First-principles data

formula; space group; method; electron effective mass [electron masses]
rhombohedral Pb4SnS3Te2; R3m; r2SCAN+rVV10; 0.15